{"formula": "zinc-blende aluminum arsenide", "case": "oxygen–vacancy defect pair (O_As–V_Al), -2 charge state, C_3v configuration", "xc": "r2SCAN meta-GGA", "mean O–Al distance over 3 neighbors of the defect O atom in a 64-site cell with one k-point [Å]": 1.928, "total spin magnetic moment [Bohr magnetons]": 0}